DFT results

Within r2SCAN+U, triclinic VNiO3 [No. 2] is found to have an electron effective mass of 5.30 m_e.
Within r2SCAN meta-GGA, rhombohedral RhLa2Ca [No. 160] is found to have a first-neighbor distance r(La–Rh) of 2.85 Å and a Ca–Ca nearest-neighbor distance of 4.13 Å.
pyrochlore Lu2V2O7 [Fd-3m] was studied in r2SCAN+U, where its V quadrupolar coupling constant CQ (absolute value) equals 8.30 MHz and its highest nuclear quadrupole resonance frequency of vanadium equals 1.78 MHz.
Sr2Zn4SnGe3 [P-4m2] was studied in r2SCAN meta-GGA, where its computed bandgap equals 0.0 eV.
Within r2SCAN meta-GGA, Sr2Au4In2Ga [I4/mmm] is found to have an unscreened Drude ħω_p of 6.06 eV, a lowest bare plasma energy over all polarisations of 5.73 eV, an energy of the lowest plasmon mode of 11.13 eV, a plasmonic quality factor −ε1/ε2 at 633 nm of 1.1, a total solar absorptance of an opaque surface of 27 % and a T_vis of a 10 nm film of 37 %.
YMg11Pt [C2/m] was studied in r2SCAN meta-GGA, where its (ρλ)_max (worst transport axis) equals 16.6 ×10⁻¹⁶ Ω m².
Within r2SCAN meta-GGA, tetragonal AuZr2 [No. 139] is found to have an interband contribution to ε2 at 0.5 eV of 52, an interband contribution to ε2 at 0.75 eV of 52, an interband contribution to ε2 at 1 eV of 30, an interband contribution to ε2 at 1.25 eV of 27, an interband contribution to ε2 at 1.5 eV of 33 and an interband contribution to ε2 at 2 eV of 26.
Within r2SCAN meta-GGA, tetragonal ZnRh3Fe2 [No. 123] is found to have an iron electric field gradient (Vzz) of 1.30 ×10²¹ V/m², an EFG asymmetry parameter η at the Fe site of 0.00, a zinc electric field gradient (Vzz) of -0.75 ×10²¹ V/m², an EFG asymmetry parameter η at the Zn site of 0.00, a Zn quadrupolar coupling constant CQ (absolute value) of 2.21 MHz and a highest nuclear quadrupole resonance frequency of zinc of 0.662 MHz.
Within r2SCAN meta-GGA, orthorhombic Al2Zn9La3 [No. 71] is found to have a λ at the reflectance dip of 690 nm and a reflectivity at the dip of 60 %.
monoclinic TaTi5C3 [No. 12] was studied in r2SCAN meta-GGA, where its volume per atom equals 13 Å³/atom.
Within r2SCAN meta-GGA, tetragonal PbC4O4 [No. 141] is found to have a volume per atom of 16 Å³/atom.
V2WCr [Immm] was studied in r2SCAN meta-GGA, where its elastic modulus c11 equals 387 GPa, its elastic modulus c12 equals 176 GPa, its elastic modulus c13 equals 181 GPa, its elastic modulus c22 equals 314 GPa, its elastic modulus c23 equals 233 GPa and its elastic modulus c33 equals 326 GPa.